DFT results

Q: What does r2SCAN give for monoclinic SnGeSe4 [#15] (remark: doubtful: it includes the strain energy of another functional's geometry)?
A: The E_f is -0.28 eV per atom.

Experimentally, Sr2SiO4 (P21/c) has a formation enthalpy of -2329 kJ/mol (monoclinic).
Task: estimate the r2SCAN+D3(BJ) result for monoclinic Sr2SiO4 (remark: doubtful: it includes the strain energy of another functional's geometry).
Answer: E_f -3.39 eV per atom

Task: estimate the HSE06 result for monoclinic Cs2CaCd2S4 [#12].
Answer: E_f -1.30 eV per atom

Task: estimate the r2SCAN result for PbCd3Se2S2 [Cm].
Answer: E_f -0.70 eV per atom

Q: What does WC give for tetragonal SnHg3Se4 [#121]?
A: The E_f is -0.23 eV per atom.

Q: What does PBEsol give for Mg3CdIr4Rh4Al4 [P-43m]?
A: The E_f is -0.64 eV per atom.

Q: What does SevenNet-0 (machine-learned potential) give for orthorhombic Hg2Zn3S2Te3 [#44]?
A: The E_f is -0.40 eV per atom.

Q: What does PET-OMAD-S (machine-learned potential) give for triclinic Ag2CdSiSTe3 [#1]?
A: The E_f is -0.17 eV per atom.

Q: What does PBEsol give for tetragonal BeCdSnSiP4 [#82]?
A: The E_f is -0.16 eV per atom.

Q: What does PBEsol give for tetragonal KNa4I5 [#139]?
A: The E_f is -1.45 eV per atom.

Q: What does HSE06 give for hexagonal Y2Zn6Ge3 [#189] (remark: doubtful: it includes the strain energy of another functional's geometry)?
A: The E_f is -0.43 eV per atom.

Task: estimate the LDA result for monoclinic Sc2TaNbO8 [#8] (remark: doubtful: it includes the strain energy of another functional's geometry).
Answer: E_f -3.49 eV per atom

Task: estimate the LDA result for InGaSeTe [P3m1] (remark: doubtful: it includes the strain energy of another functional's geometry).
Answer: E_f -0.33 eV per atom

Task: estimate the PET-MAD-S 1.6 (machine-learned potential) result for tetragonal Sc3Pd2Zn [#123].
Answer: E_f -0.76 eV per atom

Task: estimate the WC result for Mg2HgZnS4 [I-42m] (remark: doubtful: it includes the strain energy of another functional's geometry).
Answer: E_f -1.02 eV per atom

Q: What does MACE-MPA-0 (machine-learned potential) give for orthorhombic Zr2CrN3 [#71]?
A: The E_f is -1.25 eV per atom.